Simulation summary

[PET-OMat-S (machine-learned potential)] ordered Sr₀.₂₅Ca₀.₇₅S (P4/mmm), +1.5% [110] uniaxial strain, lateral dimensions fixed: energy difference ΔE with respect to the unstrained lattice = 1.926 meV per atom, uniaxial stress (tension positive) = 1.619 GPa